Computed values

KGaOTe [Pmm2] by DFT-r2SCAN → ΔEf -1.15 eV/atom
Fe2Ni5Pd5 [Pmmm], periodic 1/1 multilayer by r2SCAN-L (remark: doubtful: it includes the strain energy of another functional's geometry) → ΔEf -0.02 eV/atom
NaLiPbGeBr3Cl3 [R3], 1 + 1 superlattice by GAM → ΔEf -1.24 eV/atom
ScCu2 [Imma] by DFT-PBEsol → ΔEf -0.23 eV/atom
BaPbZn2Sb2F2 [P2_1/m], periodic 2/2 multilayer by PET-MAD-S 1.6 (machine-learned potential) → ΔEf -1.50 eV/atom
Zr4NiCo [I422] by DFT-PBEsol → ΔEf -0.32 eV/atom
Cu3Ag3Sn2 [Pmm2], periodic 1/1 multilayer by DFT-HSE06 (remark: doubtful: it includes the strain energy of another functional's geometry) → ΔEf 0.02 eV/atom
CuAgAlFeS4 [P2], periodic 2/2 multilayer by SevenNet-l3i5 (machine-learned potential) (remark: not the ground state) → ΔEf -0.51 eV/atom
ordered Zn0.5Cd0.5S0.5Se0.25Te0.25 [C2], periodic 1/1 multilayer by DFT-HSE06 → ΔEf -0.74 eV/atom
ordered Hf0.5Ti0.5CoB3 [Amm2], periodic 1/1 multilayer by DFT-HSE06 (remark: doubtful: it includes the strain energy of another functional's geometry) → ΔEf -0.63 eV/atom
VPt2Ga [P63/mmc] by DFT (LDA) → ΔEf -0.42 eV/atom
CaFe2Ni3 [P6/mmm] by SevenNet-0 (machine-learned potential) → ΔEf -0.01 eV/atom
TiNbMoCu [Pmmm], periodic 2/2 multilayer by DFT-PBEsol → ΔEf -0.07 eV/atom
LaSc3As2P2 [Cmmm], periodic 1/1 multilayer by BEEF-vdW (remark: doubtful: it includes the strain energy of another functional's geometry) → ΔEf -1.39 eV/atom
ordered Cd0.75Mg0.25S [R3m] by DFT-PBEsol → ΔEf -0.82 eV/atom
antiperovskite Sr3SnO [Pm-3m] by DFT-PBEsol → ΔEf -1.58 eV/atom
Sc4Hf2TlIn [P4/mmm], periodic 3/3 multilayer by PET-OMat-S (machine-learned potential) → ΔEf -0.19 eV/atom
HfTiC [R3m], 1 + 1 superlattice by DFT-PBEsol → ΔEf -0.71 eV/atom
MgAs2 [I4122] by DFT-HSE06 → ΔEf -0.43 eV/atom
SrMgBi [I4/mmm] by DFT-PBEsol → ΔEf -0.65 eV/atom
Ag2CuNiIn4 [P-6m2], periodic 2/2 multilayer by SOGGA → ΔEf 0.06 eV/atom
Ca4CdSn2 [R-3m] by DFT-PBEsol → ΔEf -0.61 eV/atom
BaCaCuZn4Ge3 [Pmm2], periodic 1/1 multilayer by DFT-PBEsol → ΔEf -0.33 eV/atom
Nb5Cu [Cmmm] by PET-MAD-S 1.6 (machine-learned potential) → ΔEf 0.07 eV/atom
4Hb-TaS2 by optB86b-vdW (remark: doubtful: it includes the strain energy of another functional's geometry) → ΔEf -1.22 eV/atom [experiment: TaS2 (hexagonal): formation enthalpy = -354 kJ/mol, or -1.223 eV/atom (298 K)]
ordered Na0.5Li0.5CaCl3 [R3], periodic 1/1 multilayer by DFT-PBEsol → ΔEf -2.20 eV/atom
VCrB2 [C2/m], 4 + 4 superlattice by BEEF-vdW (remark: doubtful: it includes the strain energy of another functional's geometry) → ΔEf -0.68 eV/atom
V5Pt [Cmmm] by DFT-HSE06 → ΔEf -0.37 eV/atom
NiAuCuIn [P4_2/mmc] by DFT-r2SCAN → ΔEf -0.08 eV/atom
BiSeI [P6_3mc] by PET-OMat-S+D3(BJ) (machine-learned potential) → ΔEf -0.57 eV/atom [experiment: BiSeI (Pnma): formation enthalpy = -0.393 eV/atom (vapour pressure measurement)]
CdAlPd2 [Fm-3m] by optB86b-vdW (remark: doubtful: it includes the strain energy of another functional's geometry) → ΔEf -0.58 eV/atom
HfSSe, ultrathin sheet by DFT (LDA) → ΔEf -1.47 eV/atom